Calculations on triclinic FeSi<sub>5</sub>P<sub>12</sub>O<sub>42</sub> (#2) with HSE06 yield a calculated VBM–CBM gap of 1.71 eV. With r²SCAN, we obtain for NaWO3 (R-3c) a calculated VBM–CBM gap of 0.00 eV. Calculations on tetragonal Al<sub>2</sub>BeSiAs<sub>4</sub> (#82) with DD-r²SCANH with spin-orbit coupling yield a calculated VBM–CBM gap of 1.90 eV. With r²SCAN, we obtain for orthorhombic Y<sub>12</sub>RbGe<sub>10</sub>Te<sub>2</sub> (#65) a calculated VBM–CBM gap of 0.00 eV. With HSE06 with spin-orbit coupling, we obtain for tetragonal Zn<sub>2</sub>SbI (#122) a calculated VBM–CBM gap of 1.85 eV. With HSE06, we obtain for Hf2GeAsS4 (P-3m1) a calculated VBM–CBM gap of 0.82 eV. With HSE06, we obtain for orthorhombic NbRbB<sub>2</sub>O<sub>6</sub> (#33) a calculated VBM–CBM gap of 5.06 eV. With HSE06, we obtain for rhombohedral Ru<sub>8</sub>Te<sub>13</sub>S<sub>3</sub> (#146) a calculated VBM–CBM gap of 0.85 eV.